1. monoclinic HfO2(001) after fluorination, with 7.6 F atoms/nm² in bridge sites, F atom (bonded to 2 Hf of the surface) of reacted NF3 (split into NO (with O from the slab, with no bond to the surface) and 3 × F (on Hf)), at a coverage of 0.95/nm²: r²SCAN ΔSCF on r²SCAN+rVV10 geometries (remark: not checked against measurements; one of several forms of this termination; the surface is metastable, as it has a lower form; other products may be lower) core-level F 1s binding-energy shift (relative to F bonded to N in gaseous NF3) -2.79 eV, initial-state part of the F 1s shift (relative to F bonded to N in gaseous NF3) -1.02 eV, final-state (screening) part of the F 1s shift (relative to F bonded to N in gaseous NF3) -1.77 eV